Cu₅NiIr₄ (P3m1) was studied in DFT (PBEsol), where its density of states within about 0.2 eV of the Fermi level equals 0.960 states/eV per atom, its spin polarisation near the Fermi level equals -4.18 % and its largest spin moment on one atom equals 0.487 μB.
ZrS₃ (Cmcm) was studied in rMS-RPBEl, where its mean electron mass equals 0.73 electron masses.
Hf₂S₂SeTe (Cm) (pressurized to 1 GPa) was studied in OFR2 (remark: doubtful: the gap is so narrow that the bands may be crossed or inverted), where its calculated band gap equals 0.06 eV.
Within DFT (r2SCAN), Al₅Ru₂Ti (Pmmm) is found to have an energy of formation of -0.48 eV per atom.
Within SOGGA11, fergusonite TaLuO₄ (C2/c) (under biaxial strain of -1% in the (001) plane) is found to have a mean electron mass of 1.62 electron masses.
Within DFT (r2SCAN), UBi2O6 (P-3m1) (+0.5% biaxial strain in the (0001) plane) is found to have a static permittivity of 46.6.
Sn₂GeZnSe₄ (Pm) was studied in r2SCAN0, where its calculated band gap equals 1.19 eV.
Within DFT (PBEsol), Ru₇Co₃ (C2/m) is found to have a mean distance from the Ru site to its 12 nearest neighbours of 2.599 Å.
HfO₂ (P4₂/nmc) was studied in TASK (remark: doubtful), where its hole mass (harmonic mean over directions) equals 1.245 m_e.
Within r2SCAN+rVV10, WVSe₃Te (C2/m) is found to have a volume of 22.5 Å³ per atom.
Within DFT (PBEsol), WCrSi4C6 (P3m1) (+2.4% biaxial strain in the (0001) plane) is found to have a density of states within about 0.4 eV of the Fermi level of 0.251 states/eV per atom, a spin polarisation near the Fermi level of 13.63 %, a largest spin moment on one atom of 1.887 μB and a mean in-plane stress, positive in tension of 11.19 GPa.
Within DFT (PBEsol), Mn₃BaO₄ (Cmmm) is found to have a density of states within about 0.2 eV of the Fermi level of 0.429 states/eV per atom, a spin polarisation near the Fermi level of -46.57 % and a largest spin moment on one atom of 3.496 μB.